First-principles data

an O vacancy with added 2 F near the interface of amorphous HfO2 on amorphous Al2O3, 0.1 Å into the amorphous Al2O3 from interface 1
functional: HISS
remark: one site in one model; a nearby site is lower; a lower state of another sort isn't counted; includes a wider rearrangement of the stack; its depth differs with its charge; not checked against measurements
binding energy against dissociation into 2 free F atoms (positive = bound), with charge +1 conserved: 10.54 eV